{"formula": "SrCu2Se2O6Cl2", "sg": "P2_1", "xc": "r2SCAN+U", "mean Bader charge on strontium atoms [e]": 1.69, "mean Bader charge on copper atoms [e]": 1.22, "mean Bader charge on selenium atoms [e]": 2.09, "mean Bader charge on chlorine atoms [e]": -0.72, "mean Bader charge on oxygen atoms [e]": -1.15}
{"formula": "NbTi3O8", "sg": "Cmc2_1", "xc": "r2SCAN+U", "mean Bader charge on titanium atoms [e]": 2.28, "mean Bader charge on niobium atoms [e]": 2.86, "mean Bader charge on oxygen atoms [e]": -1.21}
{"formula": "CdNaKO2", "sg": "C2/c", "xc": "DFT-r2SCAN", "mean Bader charge on potassium atoms [e]": 0.81, "mean Bader charge on sodium atoms [e]": 0.85, "mean Bader charge on cadmium atoms [e]": 1.05, "mean Bader charge on oxygen atoms [e]": -1.35}
{"formula": "GdHPo", "sg": "P-6m2", "xc": "DFT-r2SCAN", "mean Bader charge on gadolinium atoms [e]": 1.69, "mean Bader charge on hydrogen atoms [e]": -0.64, "mean Bader charge on polonium atoms [e]": -1.05}
{"formula": "SrCu(TeO3)2", "sg": "C2/c", "xc": "r2SCAN+U", "mean Bader charge on strontium atoms [e]": 1.70, "mean Bader charge on copper atoms [e]": 1.14, "mean Bader charge on tellurium atoms [e]": 2.27, "mean Bader charge on oxygen atoms [e]": -1.23}
{"formula": "MoV2RbO8", "sg": "P-1", "xc": "r2SCAN+U", "mean Bader charge on rubidium atoms [e]": 0.91, "mean Bader charge on vanadium atoms [e]": 2.28, "mean Bader charge on molybdenum atoms [e]": 2.79, "mean Bader charge on oxygen atoms [e]": -1.03}
{"formula": "RuSc4Te", "sg": "P2_1/m", "xc": "DFT-r2SCAN", "mean Bader charge on scandium atoms [e]": 1.15, "mean Bader charge on ruthenium atoms [e]": -2.84, "mean Bader charge on tellurium atoms [e]": -1.77}
{"formula": "AuPdHf", "sg": "P4/nmm", "xc": "DFT-r2SCAN", "mean Bader charge on hafnium atoms [e]": 1.85, "mean Bader charge on palladium atoms [e]": -0.93, "mean Bader charge on gold atoms [e]": -0.93}
{"formula": "Zr2WMn3", "sg": "R-3m", "xc": "DFT-r2SCAN", "mean Bader charge on zirconium atoms [e]": 1.33, "mean Bader charge on tungsten atoms [e]": -1.04, "mean Bader charge on manganese atoms [e]": -0.54}
{"formula": "ZnRu2Y4", "sg": "R-3m", "xc": "DFT-r2SCAN", "mean Bader charge on yttrium atoms [e]": 1.42, "mean Bader charge on ruthenium atoms [e]": -2.39, "mean Bader charge on zinc atoms [e]": -0.89}
{"formula": "orthorhombic CuSrO2", "xc": "DFT-r2SCAN", "mean Bader charge on strontium atoms [e]": 1.57, "mean Bader charge on copper atoms [e]": 1.01, "mean Bader charge on oxygen atoms [e]": -1.29}
{"formula": "Zr5Mg24", "sg": "I-43m", "xc": "DFT-r2SCAN", "mean Bader charge on zirconium atoms [e]": -2.04}
{"formula": "Zn5Au6Mg", "sg": "Cmmm", "xc": "DFT-r2SCAN", "mean Bader charge on magnesium atoms [e]": 1.64, "mean Bader charge on gold atoms [e]": -0.77, "mean Bader charge on zinc atoms [e]": 0.60}
{"formula": "CuRu3Ca2Ge4", "sg": "P-4m2", "xc": "DFT-r2SCAN", "mean Bader charge on calcium atoms [e]": 1.43, "mean Bader charge on ruthenium atoms [e]": -0.55, "mean Bader charge on copper atoms [e]": -0.08, "mean Bader charge on germanium atoms [e]": -0.28}
{"formula": "SnSb4O12", "sg": "I4/mmm", "xc": "DFT-r2SCAN", "mean Bader charge on tin atoms [e]": 2.55, "mean Bader charge on antimony atoms [e]": 3.16, "mean Bader charge on oxygen atoms [e]": -1.27}
{"formula": "Ga4Ni2Ti3", "sg": "C2/m", "xc": "DFT-r2SCAN", "mean Bader charge on titanium atoms [e]": 1.26, "mean Bader charge on nickel atoms [e]": -0.87, "mean Bader charge on gallium atoms [e]": -0.51}
{"formula": "double perovskite GaNaK2F6", "xc": "DFT-r2SCAN", "mean Bader charge on potassium atoms [e]": 0.90, "mean Bader charge on sodium atoms [e]": 0.90, "mean Bader charge on gallium atoms [e]": 2.19, "mean Bader charge on fluorine atoms [e]": -0.82}
{"formula": "HgCoSe4C4N4", "sg": "I-4", "xc": "DFT-r2SCAN", "mean Bader charge on mercury atoms [e]": 0.46, "mean Bader charge on cobalt atoms [e]": 1.43, "mean Bader charge on carbon atoms [e]": 0.78, "mean Bader charge on nitrogen atoms [e]": -1.42, "mean Bader charge on selenium atoms [e]": 0.16}
{"formula": "AgYSrS3", "sg": "Pnma", "xc": "DFT-r2SCAN", "mean Bader charge on silver atoms [e]": 0.20, "mean Bader charge on strontium atoms [e]": 1.57, "mean Bader charge on yttrium atoms [e]": 2.02, "mean Bader charge on sulfur atoms [e]": -1.26}
{"formula": "CaAu4As", "sg": "F-43m", "xc": "DFT-r2SCAN", "mean Bader charge on calcium atoms [e]": 1.50, "mean Bader charge on gold atoms [e]": -0.30, "mean Bader charge on arsenic atoms [e]": -0.32}
{"formula": "Y3Ru2Pt", "sg": "P4/mmm", "xc": "DFT-r2SCAN", "mean Bader charge on yttrium atoms [e]": 1.58, "mean Bader charge on ruthenium atoms [e]": -1.56, "mean Bader charge on platinum atoms [e]": -1.64}
{"formula": "Ca2InRh3O8", "sg": "R3m", "xc": "DFT-r2SCAN", "mean Bader charge on calcium atoms [e]": 1.56, "mean Bader charge on indium atoms [e]": 1.79, "mean Bader charge on rhodium atoms [e]": 1.33, "mean Bader charge on oxygen atoms [e]": -1.11}
{"formula": "AgSCN", "sg": "C2/c", "xc": "DFT-r2SCAN", "mean Bader charge on silver atoms [e]": 0.54, "mean Bader charge on carbon atoms [e]": 0.61, "mean Bader charge on nitrogen atoms [e]": -1.36, "mean Bader charge on sulfur atoms [e]": 0.21}
{"formula": "Ni2CoV", "sg": "I-4m2", "xc": "DFT-r2SCAN", "mean Bader charge on vanadium atoms [e]": 1.12, "mean Bader charge on cobalt atoms [e]": -0.25, "mean Bader charge on nickel atoms [e]": -0.43}
{"formula": "Al2Cs3H9", "sg": "P6_3/mmc", "xc": "DFT-r2SCAN", "mean Bader charge on cesium atoms [e]": 0.82, "mean Bader charge on aluminum atoms [e]": 2.34, "mean Bader charge on hydrogen atoms [e]": -0.79}
{"formula": "Fe2RbS3", "sg": "Cmcm", "xc": "DFT-r2SCAN", "mean Bader charge on rubidium atoms [e]": 0.86, "mean Bader charge on iron atoms [e]": 1.00, "mean Bader charge on sulfur atoms [e]": -0.95}
{"formula": "Pb2RbCsSb2", "sg": "P3m1", "xc": "r2SCAN+rVV10", "mean Bader charge on cesium atoms [e]": 0.68, "mean Bader charge on rubidium atoms [e]": 0.73, "mean Bader charge on lead atoms [e]": 0.01, "mean Bader charge on antimony atoms [e]": -0.71}
{"formula": "Pt2Rh4Hf2B", "sg": "I4/mmm", "xc": "DFT-r2SCAN", "mean Bader charge on hafnium atoms [e]": 1.90, "mean Bader charge on rhodium atoms [e]": -0.55, "mean Bader charge on platinum atoms [e]": -0.96, "mean Bader charge on boron atoms [e]": 0.31}
{"formula": "Ruddlesden–Popper Ti2Sr3O7", "xc": "DFT-r2SCAN", "mean Bader charge on strontium atoms [e]": 1.61, "mean Bader charge on titanium atoms [e]": 2.33, "mean Bader charge on oxygen atoms [e]": -1.35}
{"formula": "CsUO3", "sg": "Pm-3m", "xc": "r2SCAN+U", "mean Bader charge on cesium atoms [e]": 0.82, "mean Bader charge on uranium atoms [e]": 2.83, "mean Bader charge on oxygen atoms [e]": -1.22}
{"formula": "BiGa5Mg6", "sg": "Cmmm", "xc": "DFT-r2SCAN", "mean Bader charge on magnesium atoms [e]": 1.50, "mean Bader charge on gallium atoms [e]": -1.48, "mean Bader charge on bismuth atoms [e]": -1.60}
{"formula": "C2H16N4O18P2U2", "sg": "P-1", "xc": "r2SCAN+rVV10", "mean Bader charge on nitrogen atoms [e]": -0.12, "mean Bader charge on hydrogen atoms [e]": 0.29, "mean Bader charge on uranium atoms [e]": 3.10, "mean Bader charge on carbon atoms [e]": 0.31, "mean Bader charge on phosphorus atoms [e]": 3.67, "mean Bader charge on oxygen atoms [e]": -1.02}